DFT results

an O DB (two Al backbonds) + H near the a-Al₂O₃/ML-MoS₂ interface (within non-crystalline Al₂O₃, 1.8 Å from interface no. 1) was studied in HSE06+D3(BJ) (remark: one site in one model; a lower structure may be missing; not checked against measurements), where its binding energy (positive if bound) relative to interstitial H 6.5 Å into the amorphous Al2O3 (Fermi level at the VBM of monolayer MoS2) equals 1.18 eV, its binding energy (positive if bound) relative to interstitial H 6.5 Å into the amorphous Al2O3 (Fermi level at mid-gap of monolayer MoS2) equals 1.23 eV and its binding energy (positive if bound) relative to interstitial H 6.5 Å into the amorphous Al2O3 (Fermi level at the CBM of monolayer MoS2) equals 1.23 eV.